Compound  Symmetry  Case  Functional  Largest displacement of a host atom [Å]
MgCd₄ZnSe₆  Pm, monoclinic  neutral interstitial H (Hᵢ), 24-atom supercell  LDA  0.484
AlB2-type TaB2  P6/mmm  neutral B interstitial, 24-atom cell  r²SCAN  0.717
BaCaSb4  Pm  neutral Sb vacancy (site 3 of 4), 24-atom cell  GGA-PBEsol  0.500
Al₃PAs₂  P3m1, trigonal  neutral interstitial Li (Liᵢ), 24-atom supercell  GGA-PBEsol  0.069